First-principles data

r2SCAN+U run on bismuth nickel manganese oxide (Bi2NiMnO6) (space group C2/c) finished: frequency-pressure slope of the highest phonon mode = 7.0 cm-1/GPa, γi of the highest-frequency mode = 1.48, lowest mode Grüneisen constant from 50 cm-1 upwards = -0.36, B0 = 135 GPa
r2SCAN run on InO3Ta (space group C2/m) finished: frequency-pressure slope of the highest phonon mode = 5.1 cm-1/GPa, γi of the highest-frequency mode = 0.13, lowest mode Grüneisen constant from 50 cm-1 upwards = -0.91, B0 = 24 GPa
r2SCAN+rVV10 run on InAsTe3 (space group P21/m) finished: frequency-pressure slope of the highest phonon mode = 1.9 cm-1/GPa, γi of the highest-frequency mode = 0.28, lowest mode Grüneisen constant from 50 cm-1 upwards = 0.13, B0 = 29 GPa
r2SCAN run on Sr3Gd4O9 (space group R3) finished: frequency-pressure slope of the highest phonon mode = 6.6 cm-1/GPa, γi of the highest-frequency mode = 1.18, lowest mode Grüneisen constant from 50 cm-1 upwards = 0.89, B0 = 113 GPa